DFT (r2SCAN) predicts that PtRh5Hf4 (No. 12) has a number of electrons in occupied 5d states per Hf atom of 2.8, a band center ε_5d − EF of occupied Hf states of -3.39 eV, a number of electrons in occupied 4d states per Rh atom of 8.3, a band center ε_4d − EF of occupied Rh states of -3.09 eV, a number of electrons in occupied 5d states per Pt atom of 8.9 and a band center ε_5d − EF of occupied Pt states of -4.20 eV.

DFT (r2SCAN) predicts that Cu3BaSb2 (No. 12) has a number of electrons in occupied 5p states per Ba atom of 6.0, a band center ε_5p − EF of occupied Ba states of -13.90 eV, a number of electrons in occupied 3d states per Cu atom of 9.8, a band center ε_3d − EF of occupied Cu states of -3.05 eV, a number of electrons in occupied 5s states per Sb atom of 1.7 and a band center ε_5s − EF of occupied Sb states of -9.60 eV.

DFT (r2SCAN) gives Cu6PtPd3 (No. 11) a number of electrons in occupied 4d states per Pd atom of 9.5, a band center ε_4d − EF of occupied Pd states of -2.68 eV, a number of electrons in occupied 5d states per Pt atom of 9.2, a band center ε_5d − EF of occupied Pt states of -3.04 eV, a number of electrons in occupied 3d states per Cu atom of 9.8 and a band center ε_3d − EF of occupied Cu states of -2.30 eV.

DFT (r2SCAN) gives VFeRbSe3 (No. 11) a number of electrons in occupied 4p states per Se atom of 4.8 and a band center ε_4p − EF of occupied Se states of -3.04 eV.

r2SCAN+rVV10 gives C10H16B2N2O2 (No. 15) a number of electrons in occupied 2p states per O atom of 4.6, an occupied O 2p band centre relative to the VBM of -5.39 eV, a number of electrons in occupied 2p states per N atom of 3.6 and an occupied N 2p band centre relative to the VBM of -4.71 eV.

r2SCAN+U predicts that Mn2AgNaCl6 (No. 146) has a number of electrons in occupied 4d states per Ag atom of 9.9, an occupied Ag 4d band centre relative to the VBM of -1.30 eV, a number of electrons in occupied 3d states per Mn atom of 5.2, an occupied Mn 3d band centre relative to the VBM of -2.98 eV, a number of electrons in occupied 3p states per Cl atom of 5.7 and an occupied Cl 3p band centre relative to the VBM of -2.45 eV.

r2SCAN+rVV10 gives Ba5Sb3H (I4/mcm) a number of electrons in occupied 1s states per H atom of 1.6 and an occupied H 1s band centre relative to the VBM of -3.25 eV.

DFT (r2SCAN) predicts that Ba2B5O10H (No. 14) has a number of electrons in occupied 2p states per O atom of 5.0 and an occupied O 2p band centre relative to the VBM of -2.84 eV.

DFT (r2SCAN) gives Ga9Fe4Y11 (No. 65) a number of electrons in occupied 4p states per Ga atom of 2.3 and a band center ε_4p − EF of occupied Ga states of -1.99 eV.

DFT (r2SCAN) gives Ba12Rh2Ag5 (C2/m) a number of electrons in occupied 5p states per Ba atom of 6.0, a band center ε_5p − EF of occupied Ba states of -14.43 eV, a number of electrons in occupied 4d states per Rh atom of 9.1, a band center ε_4d − EF of occupied Rh states of -1.91 eV, a number of electrons in occupied 4d states per Ag atom of 9.9 and a band center ε_4d − EF of occupied Ag states of -5.05 eV.

DFT (r2SCAN) gives RuSnCa2O6 (No. 14) a number of electrons in occupied 2p states per O atom of 5.1 and an occupied O 2p band centre relative to the VBM of -3.90 eV.

DFT (r2SCAN) gives V2NbTlO8 (No. 62) a number of electrons in occupied 6s states per Tl atom of 1.9, an occupied Tl 6s band centre relative to the VBM of -1.83 eV, a number of electrons in occupied 6p states per Tl atom of 0.4, an occupied Tl 6p band centre relative to the VBM of -2.24 eV, a number of electrons in occupied 4d states per Nb atom of 2.4 and an occupied Nb 4d band centre relative to the VBM of -3.76 eV.